Calculated properties

transition-state theory on ωB97M-V//r2SCAN+rVV10 with a CCSD(T) cluster correction predicts that the etch step (*Si)3SiF + H2O(g) → (*Si)2SiF(OH) + *SiH (H2O breaking the Si-Si back bond) on Si(111) with one H on each top Si atom (1.15 nm² cell) (remark: r2SCAN+rVV10 missed its lab check on barriers) has a log10(rate/s⁻¹) per free site, from the gas at 1 Torr and 25 °C of -25.6, a log10(rate/s⁻¹) per free site, from the gas at 1 Torr and 250 °C of -13.7, a log10(rate/s⁻¹) per free site, from the gas at 1 Torr and 600 °C of -7.1, a log10 k_ads→TS (s⁻¹) at 25 °C, adsorbed state as reactant of -19.4 and a log10 k_ads→TS (s⁻¹) at 250 °C, adsorbed state as reactant of -6.5.
transition-state theory on HSE06-D3(BJ)//r2SCAN+rVV10 gives the ligand transfer O* + NbCl5 → O-NbCl4* + Cl*, which hands Cl to a top Si atom (originally bonded to 4 O) on amorphous SiO₂ (1.4 free OH per nm²) (1.45 nm² cell) (remark: not checked against measurements; a higher saddle may lie on the way; a lower path may exist; one patch of a glass that a learned potential made; the site is in a strained three-membered ring; the surface is metastable, as it has a lower form) a log10(rate/s⁻¹) per free site, from the gas at 1 Torr and 150 °C of 0.7, a log10(rate/s⁻¹) per free site, from the gas at 1 Torr and 250 °C of 0.6, a log10(rate/s⁻¹) per free site, from the gas at 1 Torr and 350 °C of 0.5, a log10 k_ads→TS (s⁻¹) at 150 °C, adsorbed state as reactant of 1.5, a log10 k_ads→TS (s⁻¹) at 250 °C, adsorbed state as reactant of 3.6 and a log10 k_ads→TS (s⁻¹) at 350 °C, adsorbed state as reactant of 5.0.